DFT results

crystal & space group & method & remark & E$_{onset}$ (direct absorption, α = 1/μm) [eV] & computed absorption onset relative to the band gap [eV] & E$_{onset}$ (direct absorption, α = 10/μm) [eV] & linear absorption coefficient (direct transitions, 589 nm) [per μm] & theoretical maximum power conversion efficiency of a 0.5 μm thick solar cell from direct absorption [%] \\
\hline
K4(O2)Br3 & C2/c & r2SCAN+rVV10 shifted to the HSE06 gap & - & 4.62 & 1.81 & 7.22 & 0.00 & 0.3 \\
hexagonal K₃SmSi₂O₇ & P6₃/mcm, #193 & r2SCAN shifted to the HSE06 gap & 4f levels left out & 6.22 & 1.02 & 7.43 & 0.00 & 0.0 \\
K2CaCr2O8·2H2O & P-1 & r2SCAN shifted to the HSE06 gap & - & 4.55 & 0.05 & 4.61 & 0.00 & 0.0 \\
C3H11N11O3 & P-1 & r2SCAN+rVV10 shifted to the HSE06 gap & - & 4.43 & 0.09 & 4.45 & 0.00 & 0.0 \\
MgScRhO$_4$ & Imma, #74 & r2SCAN shifted to the HSE06 gap & - & 3.64 & 0.78 & 4.19 & 0.00 & 0.8 \\
KPbPS$_4$ & Pnma, #62 & r2SCAN+rVV10 shifted to the HSE06 gap & - & 3.43 & 0.19 & 3.83 & 0.00 & 1.6 \\
Ba2TiOF6 & Cc & r2SCAN shifted to the HSE06 gap & - & 5.89 & 0.03 & 5.99 & 0.00 & 0.0 \\
ZnAlON & Pmc2$_1$, #26 & r2SCAN shifted to the HSE06 gap & - & 3.91 & 0.46 & 4.68 & 0.00 & 0.1 \\
Rb2MnF6 & P63mc & r2SCAN+U shifted to the HSE06 gap & - & 5.80 & 0.03 & 6.56 & 0.00 & 0.0 \\
Cs$_2$KBi$_2$Br$_9$ & P-3m1, #164 & r2SCAN+rVV10 shifted to the HSE06 gap & - & 3.20 & 0.09 & 3.49 & 0.00 & 2.7 \\
KGdZnSe$_3$ & Cmcm, #63 & r2SCAN+rVV10 shifted to the HSE06 gap & - & 3.20 & 0.20 & 3.46 & 0.00 & 2.8 \\
Na$_2$TlNpBr$_6$ & R3, #146 & r2SCAN+rVV10 shifted to the HSE06 gap & - & 4.83 & 1.05 & 4.94 & 0.00 & 0.1 \\
orthorhombic NaScNp₂O₈ & Cmmm, #65 & r2SCAN shifted to the HSE06 gap & - & 3.84 & 0.71 & 4.20 & 0.00 & 0.7 \\
RbPb$_2$IO$_6$ & P2$_1$/c, #14 & r2SCAN shifted to the HSE06 gap & - & 3.99 & 0.21 & 4.23 & 0.00 & 0.0 \\
TlBiF$_6$ & P-31c, #163 & r2SCAN shifted to the HSE06 gap & - & 4.16 & 0.22 & 4.38 & 0.00 & 0.0 \\
Ba6Nd2Ti4O17 & P63/mmc & r2SCAN shifted to the HSE06 gap & 4f levels left out & 4.70 & 0.31 & 5.16 & 0.00 & 0.0 \\
C16H14CdO7 & P-1 & r2SCAN+rVV10 shifted to the HSE06 gap & - & 3.74 & 0.05 & 3.76 & 0.00 & 0.4 \\
ordered inverse spinel magnesium gallate & P4$_1$22, #91 & r2SCAN shifted to the HSE06 gap & - & 4.91 & 0.15 & 5.54 & 0.00 & 0.0 \\
C$_{11}$H$_{13}$NO$_3$S & P-1, #2 & r2SCAN+rVV10 shifted to the HSE06 gap & - & 4.81 & 0.22 & 4.93 & 0.00 & 0.0 \\
C15H13F & Cc & r2SCAN+rVV10 shifted to the HSE06 gap & - & 4.25 & 0.02 & 4.32 & 0.00 & 0.0 \\
K$_2$MgI$_2$Br$_2$ & C2/m, #12 & r2SCAN+rVV10 shifted to the HSE06 gap & - & 4.73 & 0.15 & 5.34 & 0.00 & 0.0 \\
SrGa$_2$I$_8$ & C2/m, #12 & r2SCAN shifted to the HSE06 gap + spin-orbit coupling & - & 3.13 & 0.12 & 3.67 & 0.00 & 3.2 \\
CaTa4O11 & P6322 & r2SCAN shifted to the HSE06 gap & - & 5.23 & 0.08 & 5.42 & 0.00 & 0.0 \\
Sr2ZrTiO6 & I4/m & r2SCAN shifted to the HSE06 gap & - & 4.44 & 0.24 & 4.69 & 0.00 & 0.0 \\
YCrCl$_6$ & C2, #5 & r2SCAN+U+rVV10 shifted to the HSE06 gap & - & 4.26 & 0.23 & 4.50 & 0.00 & 0.0 \\
SrLuIO$_6$ & P-31c, #163 & r2SCAN shifted to the HSE06 gap & - & 4.97 & 0.52 & 5.46 & 0.00 & 0.0 \\
triclinic CuB₂S₄O₁₆ & P1̄, #2 & r2SCAN shifted to the HSE06 gap & - & 5.07 & 0.63 & 6.29 & 0.00 & 0.0 \\
Cs$_3$AlO$_3$ & P2$_1$/c, #14 & r2SCAN shifted to the HSE06 gap & - & 4.24 & 0.47 & 4.70 & 0.00 & 0.1 \\
C12H9Br2NO2S & P-1 & r2SCAN+rVV10 shifted to the HSE06 gap & - & 4.25 & 0.03 & 4.67 & 0.00 & 0.0 \\
SrGdF$_5$ & C2/c, #15 & r2SCAN shifted to the HSE06 gap & - & 9.39 & 0.12 & 10.07 & 0.00 & 0.0 \\
Rb$_2$BaH$_4$ & I-42d, #122 & r2SCAN shifted to the HSE06 gap & - & 3.95 & 0.14 & 4.16 & 0.00 & 0.0 \\
K5NaCl6 & C2/m & r2SCAN+rVV10 shifted to the HSE06 gap & - & 6.54 & 0.02 & 7.24 & 0.00 & 0.0 \\